Computed values

At the HSE06-D3(BJ)//r2SCAN+rVV10 level, the etch step (*O)Si(CH3)3 + FNO(g) → (*O)SiF(CH3)2 + CH3(NO)(g) (FNO replacing CH3) on (101) surface of α-cristobalite SiO2 bearing 2.4 trimethylsiloxy and 2.4 OH groups per nm² (1.63 nm² slab cell) (remark: not checked against measurements) shows an initial-state adsorption energy E_ads (negative values indicate binding) of -0.10 eV, a ΔE_rxn (separated reactants → separated products) of -2.00 eV and a best-site net reaction energy including product desorption, relative to the separated reactants of -2.25 eV.

According to transition-state theory on r2SCAN+rVV10, the reaction O-H* + HfCp(NMe2)3 → O-Hf(C5H5)(NMe2)2* + HNMe2 (HfCp(NMe2)3 = (cyclopentadienyl)tris(dimethylamido)hafnium) at a full inhibitor layer of trichloro(propyl)silane (bound by Si(nPr)Cl3 + H* → SiC3H7Cl2* + HCl; 2.5 per nm²), less one molecule per cell, on amorphous HfO2 with 6.7 OH per nm² (1.19 nm² cell, gas at 10 Pa) (remark: not checked against measurements; a surface atom is drawn up, over an unknown barrier; from a constrained structure, not a true saddle; one patch of a glass that a learned potential made; the top may be a constrained point on the way into the layer; with estimated vibrations) has an Arrhenius activation energy E_a with the adsorbed state as initial state, T = 250 °C of 1.45 eV, a base-10 logarithm of the Arrhenius A factor for reaction from the adsorbed precursor state in s⁻¹ at 250 °C of 8.1, a decadic logarithm of the rate coefficient in s⁻¹ for reaction out of the adsorbed state at 250 °C of -5.9, a decadic logarithm of the reverse reaction rate constant, k in s⁻¹, at 250 °C of 5.6 and a log10 of the reactive sticking probability at 250 °C of -15.7.